Crystal & Case & Method & Remark & Result \\
\hline
OH-terminated amorphous Al2O3 (7.2 OH nm⁻²) & HfCl4 adsorbed on a full inhibitor layer of acetic acid (bound by AcOH + OH* → C2H3O2* + H2O; 5.4 per nm²), less one molecule per cell,, in-plane cell area 1.11 nm² & transition-state theory on ωB97M-V//r2SCAN+rVV10 & not checked against measurements; one patch of a glass that a learned potential made; the reference layer relaxed to a lower form; the slab has a lower form; with estimated vibrations & Arrhenius activation energy of molecular desorption at 250 °C 1.92 eV; base-10 logarithm of the rate constant for desorption of the intact molecule in s⁻¹ at 150 °C -4.7; base-10 logarithm of the rate constant for desorption of the intact molecule in s⁻¹ at 250 °C -0.3; base-10 logarithm of the rate constant for desorption of the intact molecule in s⁻¹ at 350 °C 2.6 \\
H-covered 4H-SiC(11-20) & reaction SiHCl(g) + H* → SiH2Cl* (insertion in a surface bond) at a surface Si atom, 1.07 nm² cell & r2SCAN+rVV10 & not checked against measurements & adsorption energy prior to reaction, negative for binding -0.82 eV; E_rxn (product vs. separated reactants) -2.17 eV \\
D022 Al3Ti(112) / 7 atomic planes of Ta-terminated rock-salt TaN(111) / D022 Al3Ti(112) junction & stack listed bottom to top, 3:10:3 surface unit cells, maximum strain 1.5%, twist between close-packed rows of successive crystals 28° then 28°, leads aligned & r2SCAN & an idealized interface & interlayer separation d (TaN/upper Al3Ti) 2.39 Å; shortest N–Al interatomic distance at the upper Al3Ti/TaN interface 3.58 Å; shortest N–Ti interatomic distance at the upper Al3Ti/TaN interface 3.78 Å; shortest Ta–Al interatomic distance at the upper Al3Ti/TaN interface 2.60 Å; shortest Ta–Ti interatomic distance at the upper Al3Ti/TaN interface 2.69 Å \\
acid ionization of [Ru(NH2OH)(H2O)5]³⁺ in water to H⁺ and the conjugate base [Ru(NH2OH)(OH)(H2O)4]²⁺ & ligand, in any protonation state: hydroxylamine & ωB97M-V/SMD//B3LYP-D4 with 12 explicit outer waters & this method missed its lab check; the method's mean absolute error on like measurements is 1.6 log units; a structure keeps a stray imaginary mode & −log K_a at 25 °C -0.8; Δ_rG° at 25 °C -4.4 kJ mol⁻¹ \\
SiH4* → SiH3* + H* on Mo(110) precovered with 10.7 F/nm² & slab cell with a surface area of 1.12 nm² & rev-vdW-DF2 & this method missed its lab check on clean surfaces' barriers; the layer rearranges into a higher form than its reference, and a lower one may exist; an adsorbed state may be short-lived; it may split as it lands; the layer has a lower arrangement that the search missed; the top lies below the separated reactants or products & activation energy (E_a) relative to the adsorbed reactant state -0.06 eV \\
a-InGaZnO (In:Ga:Zn = 2:1:1) & In atom (bonded to 5 O and 1 H; to 6 O without the defect; 2.24 Å from the defect) at an O vacancy holding two H (charge +2; as one H on metal and a hydroxyl; the missing O was bonded to 2 In and 2 Zn; nearest metals Zn at 1.9 Å, In at 2.2 Å, In at 2.2 Å, Zn at 2.6 Å and Zn at 3.5 Å) & r2SCAN & such values missed their lab check, which had only other elements; a learned potential made the glass; the sign means little, as η is near 1 & ¹¹⁵In C_Q 138 MHz; η (EFG) 0.98 \\
porous low-k organosilicate glass (SiCOH) with two methyl groups per three Si atoms (simulated as Si27C18O45H54) & one CO2 molecule, static, min.-energy site, 1 cell, d(center–nearest atom) = 2.71 Å in pristine glass, min. contact d(O···H) = 2.76 Å & r2SCAN+rVV10 & the glass is a bond-switching model & 7th highest harmonic frequency of the guest (host atoms fixed) 80 cm⁻¹; 8th highest harmonic frequency of the guest (host atoms fixed) 60 cm⁻¹; 9th highest harmonic frequency of the guest (host atoms fixed) 50 cm⁻¹ \\
bare TiN(100) compared with a-Si3N4 terminated by 4.3 NH2 and 4.3 NH groups per nm² & initial uptake of (benzene)(1,3-cyclohexadiene)ruthenium after the inhibitor aniline (100 Pa; a layer with a one-molecule gap in each cell wherever it stays), precursor partial pressure 10 Pa & transition-state theory on rev-vdW-DF2//r2SCAN+rVV10 (no better than guessing on published processes) & this method missed its lab check on sticking probabilities; first steps on ideal surfaces, not a film's selectivity; one patch of a glass that a learned potential made; the limits are for a further step that takes 1 s or no time; the slab has a lower form; this approach missed its lab check on selectivity; uptake on Si3N4 may be too low; uptake on TiN(100) is rough & log₁₀ of uptake rate on TiN(100) over Si3N4 (lower limit, 150 °C) -13.2; log₁₀ of uptake rate on TiN(100) over Si3N4 (lower limit, 250 °C) -10.7; log₁₀ of uptake rate on TiN(100) over Si3N4 (lower limit, 350 °C) -9.0; upper limit of lg(R_TiN(100)/R_Si3N4) at T = 150 °C -7.4; upper limit of lg(R_TiN(100)/R_Si3N4) at T = 250 °C -3.3; upper limit of lg(R_TiN(100)/R_Si3N4) at T = 350 °C -1.6 \\